{"formula": "a free-standing (110) film of 8 cation layers cut from polar orthorhombic (Pca21) Hf0.5Zr0.5O2", "case": "polar axis c, Hf and Zr in alternate planes, with 5 H2O taken up on each face per 37 Å² cell", "xc": "r2SCAN+rVV10", "remark": "not checked against measurements", "avg. M–OH bond length (surface OH, bound to 3 cations) [angstrom]": 2.24, "mean net Bader charge of OH bridging 3 cations at the surface [e]": -0.69, "mean net charge (Bader) on surface H₂O with no bonded cation neighbours [e]": -0.01, "average M–H₂O bond length for surface H₂O coordinated to 1 cation [angstrom]": 2.22, "mean QTAIM charge of surface H₂O with 1 nearest-neighbour cation [e]": -0.01}
{"formula": "freestanding HfO₂ membrane with (110) faces and 8 cation layers, derived from the cubic Fm-3m polymorph", "case": "with 3 H2O taken up on each face per 36 Å² cell", "xc": "r2SCAN+rVV10", "remark": "not checked against measurements; the film left that phase as it relaxed, and what it became depends on the search; some molecules are loosely bound and turn easily; sensitive to the arrangement of H", "mean d(cation–OH) for OH bonded to 3 cations on the face with higher E_vac [angstrom]": 2.25, "average net Bader charge of OH with 3 cation neighbors at the higher-vacuum-level surface [e]": -0.69, "mean Bader charge of H2O bound to no cations (at the face with the higher vacuum level) [e]": 0.01}